## K5AuI4 in I4/mmm, (001) surface, 17.3 Å film
HSE06 results
mean distance to the nearest neighbour: 3.513 Å
distance between the film's outermost nuclei: 14.21 Å
shortest distance between two atoms: 3.496 Å

## silver indium diselenide in P3m1, (11-20) slab, 8.6 Å film
r2SCAN results
mean distance to the nearest neighbour: 2.562 Å
distance between the film's outermost nuclei: 7.626 Å
shortest distance between two atoms: 2.475 Å

## Al2Ru in Fddd, (100) slab, 3.5 Å film
r2SCAN results
mean distance to the nearest neighbour: 2.354 Å
distance between the film's outermost nuclei: 2.701 Å
shortest distance between two atoms: 2.262 Å

## Pt2Sn3 in R-3c, (10-11) slab, 11.1 Å film
r2SCAN results
mean distance to the nearest neighbour: 2.622 Å
distance between the film's outermost nuclei: 9.690 Å
shortest distance between two atoms: 2.599 Å

## Mo3Ru4W in P-6m2, (11-20) slab, 6.9 Å film
r2SCAN results
mean distance to the nearest neighbour: 2.587 Å
distance between the film's outermost nuclei: 5.302 Å
shortest distance between two atoms: 2.542 Å

## InMgNiRh in F-43m, (110) slab, 4.4 Å film
r2SCAN results
mean distance to the nearest neighbour: 2.598 Å
distance between the film's outermost nuclei: 2.797 Å
shortest distance between two atoms: 2.557 Å

## Ta5Pt in C2/m, (100) surface, 9.6 Å film
r2SCAN results
mean distance to the nearest neighbour: 2.762 Å
distance between the film's outermost nuclei: 7.924 Å
shortest distance between two atoms: 2.723 Å

## S2SeY4 in R-3m, (10-11) slab, 16.6 Å film
r2SCAN results
mean distance to the nearest neighbour: 2.716 Å
distance between the film's outermost nuclei: 16.22 Å
shortest distance between two atoms: 2.613 Å

## Rh2Ta in I4_1/amd, (001) slab, 12.0 Å film
r2SCAN results
mean distance to the nearest neighbour: 2.679 Å
distance between the film's outermost nuclei: 9.909 Å
shortest distance between two atoms: 2.645 Å

## Ta2Ti3C5 in Immm, (010) surface, 8.7 Å film
r2SCAN results
mean distance to the nearest neighbour: 2.123 Å
distance between the film's outermost nuclei: 6.689 Å
shortest distance between two atoms: 2.035 Å

## Sc6SnZn5 in Cmmm, (010) slab, 21.3 Å film
r2SCAN results
mean distance to the nearest neighbour: 2.863 Å
distance between the film's outermost nuclei: 19.26 Å
shortest distance between two atoms: 2.833 Å

## Al3Nb2Ni in P6_3/mmc, (10-10) slab, 4.4 Å film
r2SCAN results
mean distance to the nearest neighbour: 2.510 Å
distance between the film's outermost nuclei: 2.976 Å
shortest distance between two atoms: 2.452 Å

## Co3Ir4Ru in P4/mmm, (110) slab, 9.3 Å film
r2SCAN results
remark: doubtful
mean distance to the nearest neighbour: 2.561 Å
distance between the film's outermost nuclei: 7.557 Å
shortest distance between two atoms: 2.536 Å

## KAuSe in Cmcm, (010) surface, 8.1 Å film
HSE06 results
mean distance to the nearest neighbour: 2.727 Å
distance between the film's outermost nuclei: 7.744 Å
shortest distance between two atoms: 2.422 Å

## WZ aluminium arsenide, (11-20) slab, 6.0 Å film
r2SCAN results
mean distance to the nearest neighbour: 2.426 Å
distance between the film's outermost nuclei: 4.401 Å
shortest distance between two atoms: 2.399 Å

## AgTi, (101)-oriented film, about 14 Å thick, with Cd for the outermost Ag
PBEsol results
mean distance to the nearest neighbour: 2.799 Å
height between the outermost atoms: 12.97 Å
distance from a replaced site to the nearest atom of the rest of the film: 2.880 Å